r²SCAN predicts that Sc3TiFe8 (space group R3m) has a Sc 3d PDOS at EF (states/eV/Sc atom) of 0.18, a Ti 3d PDOS at EF (states/eV/Ti atom) of 0.22 and a Fe 3d PDOS at EF (states/eV/Fe atom) of 0.14.